At the PBE0-D3(BJ)/SMD//B3LYP-D4 with 12 explicit outer waters level, the reaction of [Sn(OH)6]²⁻ with C6H8O7 in water to give [Sn(C6H5O7)(OH)3]²⁻ plus 3 H2O (ligand, in any protonation state: citrate) (remark: not checked against measurements, and ωB97M-V/SMD's mean absolute error on binding constants is 2.5 log units) shows a log_10 K (25 °C) of 17.3. According to PBEsol on r2SCAN geometries, the recoil ejection of F from the surface of hydroxylated monoclinic HfO2(001), with 7.6 bridging OH per nm², then modified (OH replaced by F: 0.9 per nm²) (F recoil perpendicular to and away from the surface, site 0.60 Å below the outermost atom, 2 F–Hf surface bonds, cell area 1.06 nm², 0 K) (remark: not checked against measurements) has a neutral F removal energy at frozen geometry of 7.54 eV. At the ωB97X-D3(BJ) level, the transition state of the gas-phase protolysis MoHCp2I + HI → MoCp2I2 + H2 (singlet PES) shows a modulus of the imaginary frequency ω‡ of 438 1/cm, a bond length d_Mo–H of the additional bond between the two reacting species of 2.62 angstrom, a Mo-H MBO (additional reactant–reactant bond) of 0.15 and a Hirshfeld charge of the first reactant fragment of 0.55 e. According to optB88-vdW//rev-vdW-DF2, SiCl4* → SiCl3* + Cl* on a CoSi(100) slab (Co/Si-terminated) with a preadsorbed Cl coverage of 6.8 nm⁻² (1.17 nm² of surface per periodic cell) (remark: the same calculation in rev-vdW-DF2 missed its lab check on clean surfaces' barriers; the surface itself rearranges; the layer rearranges into a higher form than its reference, and a lower one may exist; DFT didn't follow the whole path; it binds differently on the clean surface) has a transition-state energy relative to that on the clean surface, both referenced to the gas phase of 1.49 eV. At the r2SCAN+rVV10 level, the reaction Ti-O + H2S → Ti-SH + H-O of one molecule with one Ti-O bond in TiO2 (amorphous) (one typical site with d(Ti–O) = 1.94 Å, CN(attacked Ti) = 6 O, CN(leaving O) = 3 Ti, ∠Ti–O–Ti = 113° and 134° to this bond, no molecule present yet) (remark: a learned potential made the glass) shows a Bader effective charge of the Ti being attacked of 2.32 e and a net atomic charge of the leaving O from Bader analysis of -1.14 e. According to LAK ΔSCF on r2SCAN geometries, an O atom (bonded to 1 Mg at 2.05 Å and 3 Hf at 2.11 to 2.19 Å; bonded to the added Mg; 4.3 Å into the monoclinic HfO2(010) from the electrode's outer plane) at Mg on Hf's site (3.2 Å into the monoclinic HfO2(010) from the electrode's outer plane) in a stack of TiN(001)–monoclinic HfO2(010)–TiN(001) sandwich structure (remark: atoms' shifts narrowly missed their lab check; one small model of the interface; the stack has a lower, rebuilt form; the oxide's binding energies are probably too high) has an O 1s XPS peak position in binding energy (E_F = 0, calibrated to one measured peak) of 531.36 eV. At the r2SCAN+rVV10 level, the band of the bend of OH bonded to Si (mixed with the Si-O stretch of OH bonded to Si; motion of the slab's own bonds; one mode per cell) at the reacting site before the step O-SiMe3* + ZrCp(NMe2)3 → O-Zr(C5H5)(NMe2)2* + SiMe3(NMe2) (earlier: SiMe3(NMe2) binds at O-H and loses NMe2 as HNMe2) on α-cristobalite SiO2(101) with a single-silanol density of 4.9 nm⁻² (cell covering 1.6 square nanometres) (remark: such values missed their lab check in r2SCAN+rVV10) shows a wave number (harmonic) of 980 1/cm. According to HSE, the nitrogen dangling bond (backed by two gallium atoms and one aluminum atom) with added fluorine near the interface of Al0.25Ga0.75N(0001) with Al2O3 (Al2O3/Al0.25Ga0.75N interface 2, nitrogen-polar (000-1) orientation of the Al0.25Ga0.75N, 1.3 Å into the Al0.25Ga0.75N) (remark: one site in one model; the site was built around H, so may be tight; a lower structure may be missing; the passivant doesn't stay bonded at the defect; the defect moves or rebonds away from this site; not checked against measurements) has a binding energy (positive if bound) relative to interstitial F 5.1 Å into the Al0.25Ga0.75N, Fermi level at mid-gap of Al0.25Ga0.75N of 1.96 eV and a binding energy (bound if positive) versus interstitial F at a depth of 5.1 Å in Al0.25Ga0.75N, Fermi energy at the CBM of Al0.25Ga0.75N of 1.78 eV. According to HSE06 on r2SCAN geometries, rutile GeO2 (P42/mnm) with W/(W+Ge) = 6.25% (2.2×10²¹ cm⁻³) (neutral dopant superlattice, lattice fixed at the undoped r2SCAN value, D_2h site, without SOC) (remark: not checked against measurements; another form is close in energy, and other methods may prefer it) has a calculated band-centre energy of the second-lowest majority-spin gap-state band, referenced to the VBM of 3.05 eV, a calculated minimum energy of the second-lowest majority-spin defect band within the gap, measured from the valence-band edge of 3.02 eV, a calculated E_max of the second-lowest majority-spin gap-state band above the VB edge of 3.12 eV, an occupation of the second majority-spin in-gap impurity band counted up from the lowest of 100 %, an on-site W contribution to the second-lowest majority-channel impurity band in the forbidden gap of 70 % and a weight of the second-lowest majority-spin in-gap impurity band on the atoms neighboring W of 20 %. According to HSE06 on r2SCAN geometries, an O atom (bonded to 3 Ga; 2.57 Å from the defect) at an O vacancy holding one H (charge -1; as H on metal; the missing O was bonded to 2 In and 2 Ga; nearest metals In at 1.6 Å, In at 2.1 Å, Ga at 2.2 Å, Ga at 2.3 Å and Zn at 3.4 Å) in amorphous InGaZnO_x (In/Ga/Zn molar ratio 2/3/1) (remark: such values missed their lab check; a learned potential made the glass; metals trap two of the electrons, and in HSE06 such forms are almost never as stable as charge +1) has a ¹⁷O quadrupole coupling constant (C_Q) of 4.43 MHz. At the binary-encounter-Bethe (BEB) theory on G0W0 levels//ωB97X-D3(BJ) level, gaseous Ru(CO)3(py) (name: tricarbonyl(pyridine)ruthenium) (remark: not checked against measurements) shows an electron-impact ionisation rate coefficient for Maxwellian electrons at kT = 2 eV of 1.7e-15 m³/s, an electron-impact ionisation rate coefficient for Maxwellian electrons at kT = 3 eV of 9.2e-15 m³/s, an electron-impact ionisation rate coefficient for Maxwellian electrons at kT = 5 eV of 4.6e-14 m³/s and an electron-impact ionisation rate coefficient for Maxwellian electrons at kT = 10 eV of 2.1e-13 m³/s. According to r2SCAN-D4 on a saddle from the learned potential OrbMol-v2, the gas-phase reaction PtH(CH3)(COD) + AlH3 → PtH2(COD) + AlH2(CH3) (cod: 1,5-cyclooctadiene) (remark: not checked against measurements; DFT didn't confirm this saddle) has an electronic energy of the transition state for step 2 of 2 on the singlet pathway relative to the separated reactants of -97.0 kJ/mol. According to ωB97X-D3(BJ), the gas-phase protolysis Ta((CH3)3CN)(N(CH3)2)3 + HCOOH → Ta((CH3)3CN)(N(CH3)2)2(HCOO) + HN(CH3)2 has a Ta–N interatomic distance for the bond that reacts in the first reactant of 2.00 angstrom, a Mayer bond order of the reacting Ta-N bond in the first reactant of 1.06, a Hirshfeld stockholder charge of the first reactant's tantalum atom of 0.67 e, a second reactant's reacting H–O bond length of 0.97 angstrom and a Mayer bond order of the reacting H-O bond in the second reactant of 0.95. According to rev-vdW-DF2, the dissociation step *CH3OH → *CH3 + *OH on Cl/Mo(110) with 8.9 Cl atoms per nm² already on the surface (1.12 nm² of surface per periodic cell) (remark: this method missed its lab check on clean surfaces' barriers; the layer rearranges into a higher form than its reference, and a lower one may exist; it binds differently on the clean surface) has a transition-state energy relative to that on the clean surface, both referenced to the gas phase of 1.22 eV. At the HSE level, polar orthorhombic (Pca21) ZrO2 with Eu on 12.5% of the cation sites and compensating vacancies on 3.12% of the O sites (cell and ions relaxed to zero stress, single Zr28Eu4O62 SQS cell, single-domain state, 1 along the long axis, 3 along P measured from the fluorite phase) (remark: not checked against measurements; a more distorted form of the stress-free polar phase is lower) shows a piezoelectric coefficient d31 of -1.1 pm/V, a piezoelectric coefficient d32 of -2.1 pm/V, a piezoelectric coefficient d15 of -0.9 pm/V and a piezoelectric coefficient d24 of 10.4 pm/V. At the DD-r2SCAN level, a Sc-on-Sn substitution in rutile tin dioxide (N↑ − N↓ equivalent to 1 μB at q = 0 and 0 μB at q = -1) shows an acceptor ionization energy (0/−1) of 1.24 eV and a trap depth E_c − E_t (0/−1) of 2.75 eV. At the HSE level, a complex of a Si-on-Al substitution and a Zr-on-Al substitution in α-alumina (charge +1, spin 1/2, about C1 symmetry, nucleus: Al with 6 O at 1.84 to 1.98 Å, 3.57 Å from the atom with the most spin) (remark: this charge is never the stable one) shows a spin density integrated over the atom's Voronoi cell of 0.002 electrons, a spin-up minus spin-down s occupation in the atom's PAW sphere of 0.001 electrons and a p contribution to the site's PAW-sphere spin magnetisation of 0.001 electrons. According to HSE06 on r2SCAN geometries, an O atom (bonded to 1 In and 3 Zn; 3.47 Å from the defect) at an O vacancy (charge 0; the missing O was bonded to 1 In and 3 Zn; nearest metals Zn at 1.7 Å, Zn at 1.8 Å, In at 2.2 Å, Zn at 2.7 Å and In at 3.0 Å) in amorphous In-Zn-O with In:Zn = 1:2 (remark: such values missed their lab check; a learned potential made the glass; it may ionize in a larger cell; includes a lasting rearrangement of the glass) has a ¹⁷O quadrupole coupling constant (C_Q) of -1.23 MHz. At the r2SCAN on HSE06 geometries level, a complex of a Mg-on-Al substitution and a Zr-on-Al substitution in w-aluminum nitride (charge +1, spin 1/2, about Cs symmetry, nucleus: N with 3 Al at 1.91 Å and 1 Mg at 2.18 Å, with the most spin) shows a C_Q(¹⁴N) of 4.18 MHz and a spin density integrated over the atom's Voronoi cell of 0.541 electrons. At the binary-encounter-Bethe (BEB) theory on Hartree-Fock orbitals with an ωB97M-V threshold level, gaseous In(SiH3)2 (name: bis(silyl)indium) (remark: this method missed its lab check) shows a peak electron-impact TICS of 13.7 Å². According to r2SCAN+rVV10, an adsorbed niobium cluster of 4 atoms on graphene (most stable isomer lying flat on the surface) has a shortest intracluster Nb–Nb distance of 2.42 angstrom, a nearest-neighbor distance to a surface C atom of 2.26 angstrom, a Q_Bader of the cluster of 1.71 e, a net Hirshfeld spin moment of the cluster of 2.8 μ_B and an adhesion energy relative to the free cluster frozen in its supported geometry (positive = bound) of 3.19 eV. At the LAK on r2SCAN geometries level, a Zn atom (bonded to 5 O; 3.55 Å from the defect) at interstitial H (charge -1; as a hydroxyl; nearest metals Ga at 2.5 Å, Zn at 2.7 Å, Ga at 2.8 Å, Zn at 2.9 Å and In at 2.9 Å) in amorphous InGaZnO_x (In/Ga/Zn molar ratio 1/3/6) (remark: such values missed their lab check; a learned potential made the glass; metals trap two of the electrons, and in HSE06 such forms are almost never as stable as charge +1; includes a lasting rearrangement of the glass) shows a ⁶⁷Zn quadrupole coupling C_Q (eQV_zz/h) of -13.6 MHz. According to r2SCAN+rVV10//rev-vdW-DF2, OH on acac-precovered Rh(211) (1.7 acac/nm²) (1.78 nm² cell, acac: acetylacetonate) (remark: the same calculation in rev-vdW-DF2 missed its lab check on clean surfaces; the slab's lower magnetic state isn't used) has a reaction energy of formation from gaseous H2O and gaseous H2 of -0.68 eV. According to transition-state theory on rev-vdW-DF2//r2SCAN+rVV10, the etch step (*Si)2SiI2 + HI(g) → (*Si)SiI3 + *SiH (HI breaking the Si-Si back bond; once the site has reacted with 1 HI) on Si(100)-(2×1), with one H on each dimer atom (1.18 nm² cell) (remark: r2SCAN+rVV10 missed its lab check on barriers) has a decadic logarithm of the barrier-crossing frequency per vacant site in s⁻¹ from the gas at 1 Torr and 25 °C of -12.7, a decadic logarithm of the barrier-crossing frequency per vacant site in s⁻¹ from the gas at 1 Torr and 250 °C of -6.0, a decadic logarithm of the barrier-crossing frequency per vacant site in s⁻¹ from the gas at 1 Torr and 600 °C of -2.3, a log10 k (k in s⁻¹, reaction from the adsorbed state, 25 °C) of -6.7 and a log10 k (k in s⁻¹, reaction from the adsorbed state, 250 °C) of 1.4.